| Formula | Space group | Functional | Calculated band gap Eg [eV] |
|---|---|---|---|
| ZrNbSi2Bi2 | P4mm, no. 99 | M06-SX | 0.00 |
| Ga3Al3Pd4 | P2/c, no. 13 | v2-sregTM | 0.00 |
| K2TeI2Br2 | P4_2/mnm, no. 136 | HSE06 | 2.53 |
| GaMnTiC | P-6m2, no. 187 | WC | 0.00 |